Compound & Case & Functional & Remark & Average initial-state Ta 4f chemical shift from the mean binding energy in the electrode interior [eV] & min. initial-state Ta 4f BE shift vs. the mean BE inside the electrode [eV] & Highest initial-state Ta 4f chemical shift referenced to the mean peak position inside the electrode [eV] \\
\hline
amorphous SiO₂ sandwiched between TaN(001) electrodes with 4.0 additional O atoms/nm² & model's 29 Ta atoms bonded to six N in the electrode in a stack & PBEsol on r²SCAN geometries & atoms' shifts narrowly missed their lab check; one small model of the interface & -0.09 & -0.31 & 0.28 \\
amorphous HfO₂ sandwiched between TaN(001) electrodes with 4.8 additional O atoms/nm² & model's 29 Ta atoms bonded to six N in the electrode in a stack & PBEsol on r²SCAN geometries & atoms' shifts narrowly missed their lab check; one small model of the interface; the stack has a lower, rebuilt form & -0.04 & -0.35 & 0.29 \\